Computed values

Within r2SCAN+rVV10, the band of the bend of OH bonded to Si (mixed with the Si-O stretch of OH bonded to Si; motion of the slab's own bonds; the 3rd highest in wavenumber of 3 such; one mode per cell) at the reacting site after the step O-H* + HfCp(NMe2)3 → O-Hf(C5H5)(NMe2)2* + HNMe2 on low-cristobalite SiO2(101) (single-silanol coverage: 4.9 nm⁻²) (1.6 nm² cell) (remark: the product may have lower forms) is found to have a weight of the assigned motion in the band of 53 %. Within DD-r2SCAN, a pair made of a carbon-on-silicon substitution and a titanium-on-silicon substitution in β-Si3N4 (net spin 1 μB at charge -1 and 0 μB at charge -2, in a metastable form at charge -2) (remark: it has rearranged away from the named sites; a lower electronic state was found; one vibration describes it poorly; from an extrapolated curve; such barriers missed their lab check, and real ones can be far lower) is found to have a classical electron trapping barrier from configuration-coordinate potential energy curves, defect charge -1 before capture of 0.01 eV. Within DD-PBE0 on r2SCAN geometries, an extra Y atom in amorphous SiO2 with one OH group per six Si (charge +3, Fermi level at mid-gap, mean over cells' lowest sites) (remark: not checked against measurements; the glass is a bond-switching model) is found to have an incorporation energy relative to an isolated Y atom of -6.45 eV. Within r2SCAN+rVV10, a gain peak (mostly the O-H stretch of hydrogen-bonded OH bonded to two Al and Hf; the lower in wavenumber of 2 such) in the infrared difference spectrum (after less before, reacting groups only, field normal to the surface, 20 cm-1 line width) of the step O-H* + HfBr4 → O-HfBr3* + HBr on surface-hydroxylated α-Al2O3(0001) with bridge-bonded OH at an areal density of 15.3 nm⁻² (1.4 nm² cell) (remark: such values missed their lab check in r2SCAN+rVV10; the product may have lower forms) is found to have a harm. freq. of 3354 cm⁻¹. Within PBEsol on HSE06 geometries, a pair made of an arsenic-on-nitrogen substitution and a scandium-on-gallium substitution in hexagonal GaN (charge +2, spin 1, about Cs symmetry, nucleus: Ga with 3 N at 1.89 to 1.91 Å and 1 As at 2.41 Å, 2.41 Å from the atom with the most spin, mean of 2 alike) (remark: the isotropic part lacks core polarization) is found to have a gallium-69 contact hyperfine constant of -33.3 MHz and a b(⁶⁹Ga) (axial hf term, A∥ = a + 2b) of 11.5 MHz. the aqueous cleavage of the Ge-O bond of Ge(OGeH3)2(OH)-OGeH3 (a cluster model of GeO2) by H2O2 (keeping its O-O bond) (3 further explicit waters, etchant at 1 mol/L, associative path) was studied in r2SCAN-D4/SMD//B3LYP-D4 (remark: this method missed its lab check; in ωB97M-V/SMD it lies below a neighboring minimum, so is no barrier from that side), where its Gibbs free energy of the first transition state (Ge-O bond formation and 2 H transfers) relative to the separated reactants at 25 °C equals 40.3 kJ/mol and its relative Gibbs energy of TS2 (hydrogen transfer, 25 °C, separated reactants as zero) equals 41.3 kJ/mol. Within r2SCAN meta-GGA, O (interstitial) at a grain boundary in NiAl (CsCl prototype, asymmetric Σ75, (3 -4 0)/(2 -11 10), 52.2°) (site ranked 3 of 141 from the most stable by a learned potential, 0.81 solute atoms per nm²) (remark: not checked against measurements; counted from an added atom in the bulk, though it's lower there on a host's site; may depend on the cell's size) is found to have a segregation energy from an interstitial site in bulk NiAl (negative if bound) of -2.01 eV. Within rev-vdW-DF2//r2SCAN+rVV10, the etch step (*Ge)2(*GeH)GeH + H2O(g) → (*Ge)2GeH(OH) + *GeH2 (H2O breaking the Ge-Ge dimer bond) on Ge(100)-(2×1):H with one H per dimer atom (1.28 nm² cell) (remark: not checked against measurements) is found to have a pre-reaction adsorption energy (negative = favorable) of -0.23 eV. Within ωB97M-V//ωB97X-D3(BJ), the reaction InCl3(g) + Si2Cl6(g) → In(SiCl3)Cl2(g) + SiCl4(g) (remark: not checked against measurements) is found to have a 298 K reaction enthalpy of -25.9 kJ/mol, a ΔG_rxn (100 °C, 1 bar) of -28.7 kJ/mol, a ΔG_rxn (200 °C, 1 bar) of -29.7 kJ/mol, a ΔG_rxn (300 °C, 1 bar) of -30.7 kJ/mol and a ΔG_rxn (400 °C, 1 bar) of -31.7 kJ/mol. gaseous Mn(CH3)Cp was studied in ωB97X-D3(BJ), where its dipole moment equals 0.77 D. the aqueous cleavage of the Si-N bond of Si(NH2)2(OH)-NHSiH3 (a cluster model of silicon nitride) by HF (4 further explicit waters, etchant at 1 mol/L, associative path) was studied in LC-ωPBE-D3(BJ)/SMD//B3LYP-D4 (remark: this method missed its lab check), where its ΔG_RC relative to isolated reactants (T = 25 °C) equals -2.7 kJ/mol, its first transition-state free energy referenced to the reactants at infinite separation (silicon–fluorine bond formation, 25 °C) equals 7.6 kJ/mol, its Gibbs free energy of the first intermediate (adduct) relative to the separated reactants at 25 °C equals -40.8 kJ/mol, its relative Gibbs energy of TS2 (hydrogen transfer, 25 °C, separated reactants as zero) equals 10.4 kJ/mol, its Gibbs free energy change from the separated reactants to the second intermediate, an adduct, at 25 °C equals 6.7 kJ/mol and its TS3 Gibbs energy vs. free reactants (2 H transfers, 25 °C) equals 10.6 kJ/mol. Within PBEsol ΔSCF on r2SCAN+rVV10 geometries, a Cl atom (bonded to Ir of the surface; one of 3 alike) of reacted SnCl4 (split into ClSn (on Ir) and 3 × Cl (on Ir)) on Ir(111), with a quarter layer of O in fcc hollows (2×2) (coverage 0.98 per nm²) (remark: not checked against measurements; other products may be lower) is found to have a ΔBE(Cl 2p3/2) vs. Cl bonded to Sn in SnCl4(g) (adsorbate-free surface work function Φ added) of -3.07 eV.